Task: estimate the rev-vdW-DF2 result for Ba₂CuGa [P6₃/mmc].
Answer: total magnetic moment per atom 0.00 μB/atom

Q: What does DFT-PBEsol give for KHf2Zr2N5 [R-3m]?
A: The bulk modulus B is 175 GPa.

Q: What does DFT (r2SCAN) give for a (123) slab of Zn₂GaPN₄ [I4̄] (remark: may be polar)?
A: The γ_surf is 2.51 J/m^2.

Task: estimate the DFT (r2SCAN) result for SnGe₁₅Si₈ [P4̄2m].
Answer: cell volume per atom 22.2 Å3/atom

Q: What does DFT (r2SCAN) give for HeY₂Si₂O₇ [C2]?
A: The D_calc is 3.99 g/cm3 and the cohesion energy is 6.27 eV atom⁻¹.

Task: estimate the DFT (r2SCAN) result for a (210) slab of Co₄SiP₃ [Pm].
Answer: γ_surf 1.75 J/m^2

Q: What does DFT (r2SCAN) give for CsLiB₂C₁₄ [Pmmm]?
A: The total magnetic moment per atom is 0.00 μB/atom.

Task: estimate the r2SCAN+rVV10 result for SiOS₃ [R3̄].
Answer: formation energy from the elements -1.05 eV atom⁻¹

Task: estimate the r2SCAN+U+rVV10 result for CuCrO4 [C2/c].
Answer: formation energy from the elements -1.34 eV atom⁻¹

Task: estimate the DFT (r2SCAN) result for Ti2MoC3 [P63/mmc].
Answer: total magnetic moment per atom 0.00 μB/atom

Task: estimate the hybrid DFT (HSE06) result for ZnBe3Se4 [P3m1].
Answer: formation energy from the elements -0.88 eV atom⁻¹

Task: estimate the DFT (r2SCAN) result for Fe10Pd17Al3 [Cmm2].
Answer: formation energy from the elements -0.30 eV atom⁻¹

Task: estimate the r2SCAN+rVV10, with faces that a learned potential relaxed and DFT didn't result for K2Ni4CuSn3 [I4/mmm].
Answer: energy of formation of a 5 nm nanocrystal based on surface slabs optimised with an ML potential instead of DFT -0.008 eV atom⁻¹

Task: estimate the hybrid DFT (HSE06) result for SnMo₃O₈ [P3m1].
Answer: cell volume per atom 11.2 Å3/atom

Task: estimate the DFT (r2SCAN) result for Mo₂MnSi₂ [P4/mbm].
Answer: D_calc 7.17 g/cm3, decomposition energy (negative if stable) 30 meV/atom, cohesion energy 5.14 eV atom⁻¹ and N(E_F) 0.24 per eV per atom

Task: estimate the DFT (r2SCAN) result for an O interstitial defect (Oᵢ) in NbGe [P2₁3].
Answer: binding energy of an extra oxygen atom to the host lattice 1.99 eV, change in cell volume induced by one extra oxygen atom 9.0 Å^3 and difference in total cell magnetic moment (with minus without one interstitial O atom) 0.00 μB